DFT results

## W3S4Se2 (space group Cm, No. 8)
optB88-vdW results
remark: doubtful: it includes the strain energy of another functional's geometry
formation energy: -0.85 eV/atom

## rock-salt ZrN (space group Fm-3m)
LDA results
formation energy: -2.27 eV/atom
experiment: formation enthalpy -366 kJ/mol (cubic)

## Pd5AlI2 (space group I4/mmm)
r2SCAN results
remark: doubtful: it includes the strain energy of another functional's geometry
formation energy: -0.49 eV/atom

## Bi4AsSe4Br (space group C2/m)
PET-OMat-S+D3(BJ) (machine-learned potential) results
formation energy: -0.31 eV/atom

## LiYNCl (space group R3m, No. 160)
PBE results
formation energy: -1.57 eV/atom

## Ge2SbGaTe5 (space group P3m1, No. 156)
rVV10 results
formation energy: -0.11 eV/atom

## Hf2ZrTiS8, 2D sheet
SCAN results
remark: doubtful: it includes the strain energy of another functional's geometry
formation energy: -1.70 eV/atom

## MgRuN2 (space group R3m, No. 160)
PBEsol results
remark: doubtful: it includes the strain energy of another functional's geometry
formation energy: -0.23 eV/atom

## SiGeN2O (space group P2_1, No. 4)
LDA results
formation energy: -1.39 eV/atom

## ilmenite ZnSnO3
MACE-MPA-0 (machine-learned potential) results
formation energy: -1.67 eV/atom

## HfZrTiGeO8 (space group I-4, No. 82)
LDA results
remark: doubtful: it includes the strain energy of another functional's geometry
formation energy: -3.31 eV/atom

## VMo3Te8 (space group Pm, No. 6)
r²SCAN+D3(BJ) results
formation energy: -0.30 eV/atom

## HfZrSnGeO8 (space group Pm, No. 6)
PBEsol results
formation energy: -2.63 eV/atom

## TaWN2 (space group P-6, No. 174)
PET-OMat-S (machine-learned potential) results
formation energy: -0.77 eV/atom

## HfTiSi4 (space group Amm2)
PBE results
formation energy: -0.55 eV/atom

## ordered Rb0.5K0.5Sr3 (space group P-6m2, No. 187)
r²SCAN+D4 results
remark: doubtful: it includes the strain energy of another functional's geometry
formation energy: 0.13 eV/atom